Simulation summary

Q: What does DFT (r2SCAN) give for MoAlZrN₃ (space group I4mm)?
A: The a-axis length is 3.061 angstrom and the cell parameter along the c axis is 13.14 angstrom.

Q: What does DFT (r2SCAN) give for a vanadium substitutional on Nb (site 3 of 3) in Nb₅Ta₇ (space group Cmmm) (1 out of 10)?
A: The a-axis length is 6.600 angstrom, the unit-cell edge length b is 19.73 angstrom, the cell parameter along the c axis is 3.293 angstrom, the average distance from the impurity site to the 8 nearest atoms is 2.811 angstrom and the relative variation of the volume per atom is -0.995 %.

Q: What does DFT-PBEsol give for PuCl₃ (plutonium trichloride) (space group P6₃/m)?
A: The a-axis length is 7.288 angstrom, the cell parameter along the c axis is 4.155 angstrom, the ρ is 6.089 g/cc, the average nearest-neighbor distance ⟨d_NN⟩ is 2.835 angstrom and the shortest interatomic contact is 2.835 angstrom.
Experimentally, PuCl3 (P63/m) has a = 7.395, c = 4.246 Å (Y(OH)3 type) and a density of 5.7 g/cm³ (hexagonal, 293 K).

Task: estimate the DFT (r2SCAN) result for a Ga substitutional on Ge (9-fold site) in Y₅Ge₆ (space group Cmmm) (8.33% Ga doping) (remark: doubtful: the cells may differ in a second way, such as a distortion that only some of them made, so their differences needn't come from the stated change).
Answer: a-axis length 3.986 angstrom, unit-cell edge length b 29.18 angstrom, cell parameter along the c axis 4.270 angstrom, average distance from the impurity site to the 9 nearest atoms 2.959 angstrom and relative variation of the volume per atom 0.945 %

Q: What does DFT (r2SCAN) give for a Hf substitutional on Pb in PbO₂ (lead dioxide) (space group Pnma) (1 out of 8)?
A: The a-axis length is 7.970 angstrom, the unit-cell edge length b is 3.524 angstrom, the cell parameter along the c axis is 5.615 angstrom, the average distance from the impurity site to the 7 nearest atoms is 2.167 angstrom and the relative variation of the volume per atom is -1.415 %.

Task: estimate the DFT (r2SCAN) result for Sc3IrRh2Sn3 (space group P-62m).
Answer: a-axis length 7.408 angstrom, cell parameter along the c axis 3.592 angstrom, ρ 8.649 g/cc, average nearest-neighbor distance ⟨d_NN⟩ 2.774 angstrom and shortest interatomic contact 2.707 angstrom

Task: estimate the DFT (r2SCAN) result for Ga₃IrHf₂ (space group R3̄m).
Answer: a-axis length 5.187 angstrom, cell parameter along the c axis 12.65 angstrom, ρ 12.82 g/cc, average nearest-neighbor distance ⟨d_NN⟩ 2.721 angstrom and avg. distance from Hf to its 16 NNs 3.071 angstrom

Q: What does DFT (r2SCAN) give for V substituting for Cu in CuPN2 (space group I-42d) (1 in 8)?
A: The a-axis length is 4.494 angstrom, the cell parameter along the c axis is 7.667 angstrom, the average distance from the impurity site to the 4 nearest atoms is 2.131 angstrom and the relative variation of the volume per atom is 1.152 %.

Q: What does DFT-PBEsol give for a (110) film of Sr4RhAg2 (about 13 Å thick (on the ordered crystal's own axes))?
A: The a-axis length is 6.462 angstrom, the unit-cell edge length b is 8.172 angstrom, the average nearest-neighbor distance ⟨d_NN⟩ is 2.881 angstrom and the vertical height h between the lowest and highest atoms is 12.00 angstrom.

Q: What does DFT (r2SCAN) give for Ni₂CoTa (space group I4̄m2)?
A: The a-axis length is 3.633 angstrom, the cell parameter along the c axis is 7.240 angstrom, the ρ is 12.42 g/cc, the average nearest-neighbor distance ⟨d_NN⟩ is 2.564 angstrom and the shortest interatomic contact is 2.564 angstrom.

Q: What does r2SCAN+rVV10 give for SnZrO3 (space group R-3)?
A: The a-axis length is 5.424 angstrom, the cell parameter along the c axis is 20.29 angstrom, the ρ is 4.972 g/cc, the average nearest-neighbor distance ⟨d_NN⟩ is 2.104 angstrom and the average spacing between neighboring layers is 6.762 angstrom.

Task: estimate the DFT (r2SCAN) result for Sr₅Ge₂Si (space group I4/mcm).
Answer: a-axis length 8.147 angstrom and cell parameter along the c axis 15.77 angstrom

Task: estimate the DFT (r2SCAN) result for YCo2Ga2 (space group Cmme).
Answer: a-axis length 5.747 angstrom, unit-cell edge length b 5.752 angstrom and cell parameter along the c axis 9.546 angstrom

Q: What does DFT (r2SCAN) give for Ba2Zn (space group I4/mmm)?
A: The a-axis length is 4.151 angstrom, the cell parameter along the c axis is 15.24 angstrom, the ρ is 4.300 g/cc, the average nearest-neighbor distance ⟨d_NN⟩ is 3.501 angstrom and the shortest interatomic contact is 3.501 angstrom.

Task: estimate the DFT (r2SCAN) result for CuAu₃Mg (space group C2/c).
Answer: a-axis length 4.751 angstrom, unit-cell edge length b 14.80 angstrom and cell parameter along the c axis 4.747 angstrom

Task: estimate the DFT (r2SCAN) result for a two-dimensional crystal of Sn₂ZrS₂Se₄.
Answer: a-axis length 3.771 angstrom, unit-cell edge length b 19.79 angstrom and vertical height h between the lowest and highest atoms 3.284 angstrom

Q: What does DFT (r2SCAN) give for an Ag substitutional on Ni in Al₂NiIr₂MnTi₂ (space group P4̄m2) (1 out of 4)?
A: The a-axis length is 4.230 angstrom, the cell parameter along the c axis is 6.071 angstrom, the average distance from the impurity site to the 8 nearest atoms is 2.673 angstrom and the relative variation of the volume per atom is 1.553 %.

Task: estimate the DFT (r2SCAN) result for Pb₃Zr₅P (space group P6₃/mcm).
Answer: a-axis length 8.689 angstrom and cell parameter along the c axis 6.043 angstrom

Q: What does DFT (r2SCAN) give for an Y substitutional on Ca in Bi₂CaO₆ (space group P3̄1m) (1 out of 6)?
A: The a-axis length is 5.558 angstrom, the cell parameter along the c axis is 4.949 angstrom, the average distance from the impurity site to the 6 nearest atoms is 2.331 angstrom and the relative variation of the volume per atom is -0.139 %.

Q: What does DFT-PBEsol give for ZrSiC₂ (space group P3m1)?
A: The a-axis length is 3.305 angstrom and the cell parameter along the c axis is 22.27 angstrom.

Q: What does DFT (r2SCAN) give for SrIr2SnSb (space group P4/nmm)?
A: The a-axis length is 4.445 angstrom and the cell parameter along the c axis is 11.09 angstrom.

Task: estimate the DFT (r2SCAN) result for La8SnBi4Te3 (space group R-3m).
Answer: a-axis length 9.337 angstrom and cell parameter along the c axis 22.82 angstrom

Q: What does r2SCAN+D3(BJ) give for Cu2HfSe3 (space group P21/m)?
A: The a-axis length is 6.990 angstrom, the unit-cell edge length b is 3.745 angstrom, the cell parameter along the c axis is 9.937 angstrom, the ρ is 7.059 g/cc, the average nearest-neighbor distance ⟨d_NN⟩ is 2.463 angstrom and the angle between the a and c axes of the conventional cell is 101.1 degrees.

Task: estimate the rVV10 result for ordered In₂S₀.₅SeTe₁.₅ (space group Cm).
Answer: a-axis length 7.367 angstrom, unit-cell edge length b 4.144 angstrom and cell parameter along the c axis 19.79 angstrom

Q: What does DFT (r2SCAN) give for NiCuO₂ (space group C2/m) (remark: doubtful)?
A: The a-axis length is 5.423 angstrom, the unit-cell edge length b is 2.820 angstrom, the cell parameter along the c axis is 5.569 angstrom, the ρ is 6.716 g/cc, the average nearest-neighbor distance ⟨d_NN⟩ is 1.985 angstrom and the angle between the a and c axes of the conventional cell is 116.4 degrees.

Task: estimate the DFT (r2SCAN) result for Ba3Mg2Zn (space group P4/mmm).
Answer: a-axis length 4.205 angstrom, cell parameter along the c axis 13.22 angstrom, ρ 3.737 g/cc, average nearest-neighbor distance ⟨d_NN⟩ 3.656 angstrom and shortest interatomic contact 3.561 angstrom

Q: What does DFT (r2SCAN) give for ordered In₀.₈Ga₀.₂As₀.₄Sb₀.₆ (space group I4̄m2)?
A: The a-axis length is 4.454 angstrom, the cell parameter along the c axis is 31.41 angstrom, the ρ is 5.565 g/cc, the average nearest-neighbor distance ⟨d_NN⟩ is 2.704 angstrom and the shortest interatomic contact is 2.560 angstrom.

Task: estimate the DFT (r2SCAN) result for a Mg substitutional on Zn in ZnMn₆GeN₂ (space group P4/mmm) (1 out of 4) (remark: doubtful).
Answer: a-axis length 4.005 angstrom, cell parameter along the c axis 7.952 angstrom, average distance from the impurity site to the 12 nearest atoms 2.884 angstrom and relative variation of the volume per atom 0.740 %

Q: What does DFT (r2SCAN) give for Li substituting for Ni in RhNi2Al3 (space group P4/mmm) (1 in 8)?
A: The a-axis length is 2.913 angstrom, the cell parameter along the c axis is 8.753 angstrom, the average distance from the impurity site to the 8 nearest atoms is 2.533 angstrom and the relative variation of the volume per atom is 0.924 %.

Q: What does DFT (r2SCAN) give for YBa₃Sb₃ (space group C2/c)?
A: The a-axis length is 10.69 angstrom, the unit-cell edge length b is 13.73 angstrom and the cell parameter along the c axis is 8.649 angstrom.

Q: What does DFT (r2SCAN) give for ZnAg₃Sr₂ (space group Fmmm)?
A: The a-axis length is 8.380 angstrom, the unit-cell edge length b is 9.325 angstrom and the cell parameter along the c axis is 16.19 angstrom.

Task: estimate the DFT (r2SCAN) result for an As substitutional on S (site 2 of 3) in ordered CdS₀.₆Te₀.₄ (space group Cm) (1 out of 9).
Answer: a-axis length 7.518 angstrom, unit-cell edge length b 4.338 angstrom, cell parameter along the c axis 18.10 angstrom, average distance from the impurity site to the 4 nearest atoms 2.598 angstrom and relative variation of the volume per atom 0.529 %